* Rh(111)/ZrSiO₄(100): r2SCAN+rVV10 with HSE06 band edges barrier height ΦBn 2.72 eV
* Ni₂SrAs₂ [I4/mmm]: r2SCAN+rVV10 G-modulus 32 GPa, Young modulus 82 GPa
* CoAl(110)/TaN-ended Ta₂N(1̄21̄1): r2SCAN+rVV10 interfacial work of separation 3.99 J/m², adhesion work (no more than twice the surface energy of the metal) 3.99 J/m², equilibrium wetting angle θeq 60.6 deg, equilibrium interfacial distance d0 2.15 Å
* tetragonal GeO₂(100) covered by NbP(001): r2SCAN+rVV10 with HSE06 band edges (remark: this method failed a lab check: a barrier's change between two metals on one substrate) barrier height ΦBn 0.0370 eV, barrier height ΦBp 3.71 eV
* Ni₃Sn₄(100)/Bi₂Se₃O₁₀(100) stack, coincidence cell 2: r2SCAN+rVV10 shortest nearest-neighbour distance across the interface 1.88 Å, interfacial dipole shift -1.27 eV
* HfSe₂(0001)/BaTiF₆(112̄0) stack: r2SCAN+rVV10 interfacial work of separation 0.208 J/m², shortest nearest-neighbour distance across the interface 2.95 Å, interfacial dipole shift -0.0981 eV
* BiSe₂(100) covered by tetragonal YSi₂(001): r2SCAN+rVV10 with HSE06 band edges (remark: this method failed a lab check: a barrier's change between two metals on one substrate) barrier height ΦBp 0.426 eV
* Nb₃B₂(100)/Ta₃B₂(100) stack: r2SCAN+rVV10 interfacial work of separation 8.16 J/m², shortest nearest-neighbour distance across the interface 1.88 Å, contact potential difference 0.923 eV
* CuGaS₂(101)/GaS(0001) stack: r2SCAN+rVV10 with HSE06 band edges VBM of CuGaS₂ relative to GaS 0.893 eV, CBM of CuGaS₂ relative to GaS 0.799 eV
* interface of GaAs with AlAs₁₋ₓPₓ (x = 0.0625) on GaAs(001): HSE06 with spin–orbit coupling CBM of AlAs₀.₉₃₇₅P₀.₀₆₂₅ relative to GaAs 0.0659 eV, VBM of GaAs relative to AlAs₀.₉₃₇₅P₀.₀₆₂₅ 0.617 eV, theoretical energy gap of GaAs 1.30 eV, theoretical energy gap of AlAs₀.₉₃₇₅P₀.₀₆₂₅ 1.99 eV
* interface of Zn₀.₁₂₅Cd₀.₈₇₅S₀.₁₂₅Se₀.₈₇₅ with CdS on InP(001): HSE06 with spin–orbit coupling CBM of CdS relative to Zn₀.₁₂₅Cd₀.₈₇₅S₀.₁₂₅Se₀.₈₇₅ 0.0454 eV, VBM of Zn₀.₁₂₅Cd₀.₈₇₅S₀.₁₂₅Se₀.₈₇₅ relative to CdS 0.575 eV, theoretical energy gap of Zn₀.₁₂₅Cd₀.₈₇₅S₀.₁₂₅Se₀.₈₇₅ 1.47 eV, theoretical energy gap of CdS 2.09 eV
* Fm-3m Pt(111) on I4/mmm Na4OI2(001): r2SCAN+rVV10 (remark: this method failed a lab check: work of separation) interfacial work of separation 0.722 J/m²
* interface of Si₁₋ₓGeₓ (x = 0.03125) with Si₁₋ₓGeₓ (x = 0.375) on Si(001): HSE06 with spin–orbit coupling CBM of Si₀.₆₂₅Ge₀.₃₇₅ relative to Si₀.₉₆₈₇₅Ge₀.₀₃₁₂₅ 0.118 eV, VBM of Si₀.₉₆₈₇₅Ge₀.₀₃₁₂₅ relative to Si₀.₆₂₅Ge₀.₃₇₅ -0.359 eV, theoretical energy gap of Si₀.₉₆₈₇₅Ge₀.₀₃₁₂₅ 1.10 eV, theoretical energy gap of Si₀.₆₂₅Ge₀.₃₇₅ 0.856 eV
* interface between Mg and AlGaSb₂(001): r2SCAN interface energy per unit area 0.118 J/m²
* Ca₂Si(001)/AsS₂(100) stack: r2SCAN+rVV10 interfacial work of separation 1.60 J/m², shortest nearest-neighbour distance across the interface 2.19 Å, interfacial dipole shift -1.82 eV
* TaN(101̄0) [P6̄2m]/Nb₅Si₃(101) stack: r2SCAN+rVV10 interfacial work of separation 4.95 J/m², shortest nearest-neighbour distance across the interface 2.12 Å, contact potential difference -0.116 eV